{"formula": "Ir(MeCp)(cod) adsorbed on Ir(211) precovered with 5.5 H per nm²", "case": "1.82 nm² cell, cod: 1,5-cyclooctadiene", "xc": "r2SCAN+rVV10//rev-vdW-DF2", "remark": "the same calculation in rev-vdW-DF2 missed its lab check on clean surfaces; an adsorbate's ring lies on the surface, and has nearly left its metal", "surface binding energy of the adsorbate, E_b (negative if bound) [eV]": -3.71}
{"formula": "PH3 adsorbed on Rh(100)", "xc": "r2SCAN+rVV10//rev-vdW-DF2", "remark": "the same calculation in rev-vdW-DF2 missed its lab check", "surface binding energy of the adsorbate, E_b (negative if bound) [eV]": -2.01}
{"formula": "MoCp2Cl2 adsorbed on Mo(110) precovered with 11.4 O per nm²", "case": "periodic surface cell of 1.75 square nanometres", "xc": "optB88-vdW//rev-vdW-DF2", "remark": "the same calculation in rev-vdW-DF2 missed its lab check on clean surfaces; the layer has a lower arrangement that the search missed", "surface binding energy of the adsorbate, E_b (negative if bound) [eV]": -2.85}